LAK on r²SCAN geometries run on amorphous form of InGaZnO4, O atom (bonded to 1 In, 1 Ga and 1 Zn; 2.77 Å from the defect) at an O vacancy holding one H (charge -1; as H on metal; the missing O was bonded to 3 In and 1 Zn; nearest metals Zn at 1.6 Å, In at 1.9 Å, In at 2.4 Å, In at 2.4 Å and Ga at 3.5 Å) (remark: such values missed their lab check; a learned potential made the glass; metals trap two of the electrons, and in HSE06 such forms are almost never as stable as charge +1) finished: quadrupole coupling C_Q of ¹⁷O = 4.92 MHz